Computed values

Task: estimate the DFT (r2SCAN) result for monoclinic K3TaNb2O6(BO3)2 (Cm, no. 8).
Answer: shear modulus 53 GPa and Young's modulus 142 GPa

Task: estimate the DFT (r2SCAN) result for hexagonal Zr3S2 (P6_3/mmc, no. 194).
Answer: shear modulus 65 GPa and Young's modulus 169 GPa

Task: estimate the DFT (r2SCAN) result for cubic CsAlSi16 (Fd-3m, no. 227).
Answer: net magnetic moment 0.00 μB per atom

Q: What does r2SCAN+rVV10 give for the (110) surface of MgGa2SiAs4 (I-4)?
A: The surface energy is 0.96 J/m².